First-principles data

With PBE, we obtain for CdBa₃S₄ (I4̄3m, cubic) a magnetic moment of 0.00 μB per atom. With r2SCAN, we obtain for In₄CoMgBa (P4/mmm, tetragonal) a density of 6.26 g/cm³, an energy above competing phases of 273 meV/atom and a cohesive energy of 2.69 eV/atom. Calculations on BiY₃O₄Br₄ (P4mm, tetragonal) with r2SCAN yield a theoretical least direct gap of 4.32 eV. With r2SCAN+rVV10, we obtain for PdMgTl₂F₆ (I4/m, tetragonal) a volume of 15.1 Å³ per atom. With PBE, we obtain for BaTlI₃ (R3c, rhombohedral) a density of 4.49 g/cm³, an energy above competing phases of 21 meV/atom and a cohesive energy of 2.91 eV/atom. Calculations on WKSbO₆ (P1, triclinic) with r2SCAN yield a magnetic moment of 0.00 μB per atom. Calculations on NiCoLi₄N₂ (P6/mmm, hexagonal) with r2SCAN yield a magnetic moment of 0.00 μB per atom. With r2SCAN, we obtain for Au₄I₃Cl (Pmm2, orthorhombic) an electronic permittivity by r2SCAN of 6.07.